With rev-vdW-DF2, we obtain for GeI$_{6}$Pt (space group No. 146) a density of 6.04 g/cm3 and an energy above the convex hull of competing phases of 3 meV/atom.
Calculations on the Sc-Os-Al compound Sc$_{3}$OsAl$_{5}$ (space group No. 189) with DFT-r2SCAN yield a density of 4.66 g/cm3, an energy above the convex hull of competing phases of 96 meV/atom, a cohesive energy of the solid of 4.77 eV/atom and a total density of states (TDOS) at E$_{F}$ of 0.43 per eV per atom.
With r2SCAN+U, we obtain for iron vanadium molybdenum oxide (Fe$_{3}$V$_{3}$Mo$_{2}$O$_{18}$) (space group No. 11) a density of 2.68 g/cm3 and an energy above the convex hull of competing phases of 28 meV/atom.
With DFT-r2SCAN, we obtain for BiMgO$_{6}$PdRb (space group No. 149) a density of 5.05 g/cm3, an energy above the convex hull of competing phases of -9 meV/atom and a cohesive energy of the solid of 3.99 eV/atom.
Calculations on Rb2HgCrF4 (space group I4/mmm) with r2SCAN+U yield a density of 5.20 g/cm3 and an energy above the convex hull of competing phases of 126 meV/atom.
Calculations on TlTi2F7 (space group I4/mmm) with DFT-r2SCAN yield a density of 5.38 g/cm3, an energy above the convex hull of competing phases of 91 meV/atom and a cohesive energy of the solid of 4.99 eV/atom.
Calculations on Cs2CaNiBr6 (space group P-6m2) with DFT-r2SCAN yield a density of 4.06 g/cm3, an energy above the convex hull of competing phases of 17 meV/atom and a cohesive energy of the solid of 3.36 eV/atom.
With DFT-r2SCAN, we obtain for Ag$_{2}$CaGeS$_{4}$ (space group No. 23) a density of 4.33 g/cm3, an energy above the convex hull of competing phases of 33 meV/atom and a cohesive energy of the solid of 3.76 eV/atom.